Computed values

crystal  symmetry  theory  result
CoMn₄O₈  R3̄m, No. 166  r2SCAN+U  N_V (300 K) 1.2e+20 cm^-3; energy offset ΔE to the next same-spin valence band 0.20 eV; splitting between the highest spin-up and highest spin-down valence states 0.33 eV
PbBiO(PO₄)  P1̄, No. 2  r2SCAN  K_0 45 GPa
Cs₃TaS₄  Pnma, No. 62  HSE06  calculated minimum direct band gap 3.93 eV; calculated band gap including spin-orbit coupling 3.91 eV; calculated SOC-corrected minimum direct gap 3.91 eV
Na₅V₂N₅  C2/m, No. 12  r2SCAN shifted to the HSE06 gap  calculated absorption threshold measured from the band-gap energy 0.35 eV; absorption threshold for vertical transitions at α = 10 μm⁻¹ 2.97 eV; direct absorption coefficient at 589 nm 0.00 per μm; maximum theoretical PV efficiency for a 0.5-micrometer-thick absorber (direct absorption only) 5.0 %
RbAgGeF₆  P312, No. 149  r2SCAN shifted to the HSE06 gap  absorption threshold for vertical transitions at α = 1 μm⁻¹ 7.59 eV; calculated absorption threshold measured from the band-gap energy 2.59 eV; absorption threshold for vertical transitions at α = 10 μm⁻¹ 8.40 eV; direct absorption coefficient at 589 nm 0.00 per μm; maximum theoretical PV efficiency for a 0.5-micrometer-thick absorber (direct absorption only) 0.0 %
C₇H₇NO₃S  P1̄, No. 2  r2SCAN+rVV10  second-order elastic constant C45 3.2 GPa; second-order elastic constant C46 2.4 GPa; second-order elastic constant C56 2.9 GPa
CuRuTaO₆  P4₂nm, No. 102  r2SCAN  total magnetic moment per atom 0.00 μ_B/atom
K₂PbCl₄F₂  C2/m, No. 12  r2SCAN+rVV10  Cl 3p orbital occupancy per atom 5.5; centroid of the occupied Cl 3p PDOS (E_VBM = 0) -1.17 eV; F 2p orbital occupancy per atom 5.6; centroid of the occupied F 2p PDOS (E_VBM = 0) -2.17 eV
Cu₅GeP  P4/mmm, No. 123  r2SCAN  abs. cross section per particle volume (small sphere in water, 400–700 nm) 16 μm²/μm³; abs. cross section per particle volume (small sphere in water, 700–1350 nm) 8.8 μm²/μm³
Ba₃Sr₇Ca₂  P2/m, No. 10  r2SCAN  minimum Sr–Ca interatomic distance 3.80 angstrom; shortest Sr–Sr distance 3.96 angstrom; minimum Ba–Sr interatomic distance 4.14 angstrom; shortest Ba–Ba distance 4.30 angstrom
Y₂Pt₅Cu₂Zn  P4/mbm, No. 127  r2SCAN  ε′(633 nm) -3.4; imaginary permittivity ε″ at 633 nm 24
Ba₂Ca₂Mg₁₅  R3̄m, No. 166  r2SCAN  ρλ figure of merit along the worst transport axis 22.7 ×10⁻¹⁶ Ω m²
SrZnPoO  P6₃mc, No. 186  r2SCAN  ab-plane effective electron mass 0.11 m_e; m_e* along c 0.24 m_e
LiCrAs₂O₇  C2, No. 5  HSE06  calculated band gap E_g 4.76 eV
Lu3SnC  Pm-3m  r2SCAN  lightness in the CIE L*a*b* color space 73; a* -3; CIELAB b* (+ yellow, − blue) 5; metric chroma C*_ab 6
C22H20N2O8  P-1  r2SCAN + SOC  spin-orbit-induced spin splitting in the valence band 0.00 meV; valence-band spin-splitting coefficient α 0.00 eV Å; conduction-band spin splitting Δ_c 0.00 meV; spin-splitting parameter α of the conduction band 0.00 eV Å
ScZrRh6  P63/mmc  r2SCAN  EFG tensor eigenvalue V_zz for Sc -0.12 ×10²¹ V/m²; scandium electric field gradient (EFG) asymmetry parameter 0.00; Sc quadrupolar coupling constant C_Q (absolute value) 0.649 MHz; highest-frequency Sc NQR line 0.139 MHz; EFG tensor eigenvalue V_zz for Zr -0.56 ×10²¹ V/m²; zirconium electric field gradient (EFG) asymmetry parameter 0.00
MnPd₂Au  P4/mmm, No. 123  r2SCAN  lightness in the CIE L*a*b* color space 83; a* -4; CIELAB b* (+ yellow, − blue) -1; metric chroma C*_ab 4
Ca₃Rh₄Sb₄  Immm, No. 71  r2SCAN  heat of formation -0.81 eV per atom
Ba₃Ag₂Zn₂Sb₄  P3̄m1, No. 164  r2SCAN+rVV10  shear modulus 24.3 GPa; tensile modulus 62.1 GPa; Poisson's ratio (μ) 0.28; crystallographic density D_x 6.21 g cm⁻³; bulk modulus of elasticity 45.1 GPa; universal anisotropy index A^U 0.55
LaMgCu₂Zn₂  P3̄m1, No. 164  r2SCAN  hyperbolic spectral bandwidth Δ(ħω) 0.00 eV; average interband ε₂ between 800 and 2500 nm 43
Ti₄InC₂Te  P6̄m2, No. 187  r2SCAN  ρλ figure of merit along the worst transport axis 78.3 ×10⁻¹⁶ Ω m²
MnNi₁₂Sn₃  P4/mmm, No. 123  r2SCAN  heat of formation -0.13 eV per atom
ScFe₄Sn₆  I4̄2m, No. 121  r2SCAN  second-order elastic constant C11 137 GPa; second-order elastic constant C12 36.4 GPa; second-order elastic constant C13 49.6 GPa; second-order elastic constant C33 136 GPa; second-order elastic constant C44 26.9 GPa; second-order elastic constant C66 13.0 GPa